DFT results

- rhombohedral Ni₅Ta₃O₁₂ [R-3, No. 148]: r²SCAN+U (remark: the magnetic order is undecided) largest atomic moment 1.67 μB
- trigonal Zn₈Ti₆V₆N₉ [P-3, No. 147]: r²SCAN largest atomic moment 0.96 μB, magnetisation 0.00 T, size of the spin polarisation at Fermi level 0.00 %, lead of parallel spins over the best other order -12 meV per magnetic atom
- monoclinic Sr₂₄MoSi₇O₈ [Pm, No. 6]: r²SCAN+rVV10 largest atomic moment 4.13 μB, magnetisation 0.00 T, lead of parallel spins over the best other order -160 meV per magnetic atom
- triclinic Ba₂₄AuZr₅O₃₄(O₂) [P1, No. 1]: r²SCAN0 (remark: the magnetic order is undecided) largest atomic moment 0.37 μB, magnetisation 0.01 T
- monoclinic PdRuO₄ [P2/m, No. 10]: r²SCAN largest atomic moment 0.87 μB, magnetisation 0.00 T, size of the spin polarisation at Fermi level 0.00 %, lead of parallel spins over the best other order -66 meV per magnetic atom
- monoclinic LuY₂PtC [C2/m, No. 12]: r²SCAN (remark: the magnetic order is undecided) largest atomic moment 0.05 μB, magnetisation 0.00 T, size of the spin polarisation at Fermi level 0.00 %
- CoPt3Cu [R3m]: r²SCAN (remark: the magnetic order is undecided) largest atomic moment 2.19 μB, magnetisation 0.46 T, size of the spin polarisation at Fermi level 41 %, lead of parallel spins over the best other order 0.0 meV per magnetic atom
- monoclinic Pt₁₅TcS₁₆ [C2/m, No. 12]: r²SCANh largest atomic moment 2.06 μB, magnetisation 0.06 T
- rhombohedral CeSc₆In₉(BO₃)₁₆ [R-3, No. 148]: HSE (remark: the magnetic order is undecided) largest atomic moment 0.94 μB, magnetisation 0.01 T
- hexagonal CrZr₂VN₄ [P6₃/mmc, No. 194]: r²SCAN largest atomic moment 2.18 μB, magnetisation 0.14 T, size of the spin polarisation at Fermi level 77 %, lead of parallel spins over the best other order -21 meV per magnetic atom
- τ1-Fe₃Al₃Si₂: r²SCAN largest atomic moment 1.38 μB, magnetisation 0.00 T, size of the spin polarisation at Fermi level 0.00 %
- monoclinic Ba₃₂Y₁₅AgO₄₈F₁₆ [Cm, No. 8]: r²SCAN largest atomic moment 0.65 μB, magnetisation 0.01 T
- Ba2FeTaO6 [Fm-3m]: HSE largest atomic moment 4.09 μB, magnetisation 0.00 T, lead of parallel spins over the best other order -17 meV per magnetic atom
- pyrochlore Tl₂Rh₂O₇: r²SCAN largest atomic moment 0.50 μB, magnetisation 0.18 T, size of the spin polarisation at Fermi level 100 %, lead of parallel spins over the best other order 32 meV per magnetic atom
- rhombohedral Ca₃Hf₅C₅O₃ [R3m, No. 160]: r²SCAN (remark: the magnetic order is undecided) largest atomic moment 0.15 μB, magnetisation 0.02 T, size of the spin polarisation at Fermi level 21 %, lead of parallel spins over the best other order 0.0 meV per magnetic atom
- triclinic Ni₇Co₂O₁₀ [P-1, No. 2]: r²SCAN+U largest atomic moment 1.66 μB, magnetisation 0.00 T, lead of parallel spins over the best other order -71 meV per magnetic atom
- Ba5As3 [P63/mcm]: r²SCAN+rVV10 (remark: the magnetic order is undecided) largest atomic moment 0.06 μB, magnetisation 0.04 T
- trigonal SnTaS₄ [P3m1, No. 156]: r²SCAN largest atomic moment 0.37 μB, magnetisation 0.00 T, lead of parallel spins over the best other order -14 meV per magnetic atom
- CrMoO4 [P21/c]: r²SCAN+U largest atomic moment 2.41 μB, magnetisation 0.73 T, size of the spin polarisation at Fermi level 100 %, lead of parallel spins over the best other order 37 meV per magnetic atom
- tetragonal NiFeAs₄O₈ [P-4b2, No. 117]: r²SCAN+U largest atomic moment 3.43 μB, magnetisation 0.00 T, lead of parallel spins over the best other order -7 meV per magnetic atom
- hexagonal Y₃Si₂ [P6₃mc, No. 186]: r²SCAN largest atomic moment 0.02 μB, magnetisation 0.01 T, size of the spin polarisation at Fermi level 2 %
- tetragonal Mn₅FeCr₆N₁₂ [P4/mmm, No. 123]: r²SCAN largest atomic moment 3.37 μB, magnetisation 0.00 T, size of the spin polarisation at Fermi level 0.00 %, lead of parallel spins over the best other order -131 meV per magnetic atom
- Ni15VSi8O32 [Cm]: r²SCAN+U largest atomic moment 2.20 μB, magnetisation 0.31 T, lead of parallel spins over the best other order -12 meV per magnetic atom
- hexagonal KTi₃Mo₁₀S₂₆ [P-6, No. 174]: r²SCAN (remark: the magnetic order is undecided) largest atomic moment 0.18 μB, magnetisation 0.01 T, size of the spin polarisation at Fermi level 93 %, lead of parallel spins over the best other order 0.0 meV per magnetic atom
- TaNi2Ru [P4/mmm]: r²SCAN largest atomic moment 0.28 μB, magnetisation 0.13 T, size of the spin polarisation at Fermi level 56 %, lead of parallel spins over the best other order 4 meV per magnetic atom
- B2 CoGa [Pm-3m]: r²SCAN largest atomic moment 0.72 μB, magnetisation 0.00 T, size of the spin polarisation at Fermi level 0.00 %, lead of parallel spins over the best other order -38.6 meV per magnetic atom
- rhombohedral AlCr₂VO₆ [R3, No. 146]: r²SCAN largest atomic moment 2.38 μB, magnetisation 0.00 T, lead of parallel spins over the best other order -39 meV per magnetic atom
- monoclinic K₈Ba₃CdIr₄O₁₆ [C2, No. 5]: r²SCANh largest atomic moment 1.17 μB, magnetisation 0.00 T, lead of parallel spins over the best other order -5 meV per magnetic atom
- monoclinic La₂₄V₇O₄₅(BO₃) [Pm, No. 6]: HSE (remark: the magnetic order is undecided) largest atomic moment 1.44 μB, magnetisation 0.13 T, lead of parallel spins over the best other order 0.0 meV per magnetic atom
- triclinic V₇S₁₃ [P1, No. 1]: r²SCAN largest atomic moment 1.76 μB, magnetisation 0.29 T, lead of parallel spins over the best other order 10 meV per magnetic atom
- rhombohedral KInZr₂Te₄ [R-3m, No. 166]: r²SCAN (remark: the magnetic order is undecided) largest atomic moment 0.38 μB, magnetisation 0.06 T, size of the spin polarisation at Fermi level 30 %, lead of parallel spins over the best other order 1.5 meV per magnetic atom
- YMn3O5 [P63/mmc]: r²SCAN largest atomic moment 3.93 μB, magnetisation 0.00 T